Ag2InBSe4 in I-4, p-type transport; HSE06 + spin-orbit coupling; S at carrier concentration 1e+18 cm⁻³ and T = 600 K: 724 μV/K; S at carrier concentration 1e+19 cm⁻³ and T = 600 K: 526 μV/K; S at carrier concentration 1e+20 cm⁻³ and T = 600 K: 330 μV/K; S at carrier concentration 1e+21 cm⁻³ and T = 600 K: 148 μV/K
CaSi2B2O8 in P-1, conduction-band electrons; r2SCAN + spin-orbit coupling; S at carrier concentration 1e+18 cm⁻³ and T = 600 K: -605 μV/K; S at carrier concentration 1e+19 cm⁻³ and T = 600 K: -408 μV/K; S at carrier concentration 1e+20 cm⁻³ and T = 600 K: -223 μV/K; S at carrier concentration 1e+21 cm⁻³ and T = 600 K: -87 μV/K